Computed values

Sn2As2Se5 (P-3m1) (+1.5% shear strain between [1-100] and [0001]) was studied in HSE06+D3, where its average distance from each atom to its closest neighbor equals 2.748 Å, its shortest Sn nearest-neighbour distance equals 2.905 Å and its distance from tin to the furthest atom in its first coordination sphere equals 2.950 Å.

monoclinic NiSeTl (C2/m) (at the lattice parameters of PtTlSe) was studied in r²SCAN, where its average distance from each atom to its closest neighbor equals 2.475 Å and its mean first-shell distance ⟨R⟩ for the Ni site equals 2.373 Å.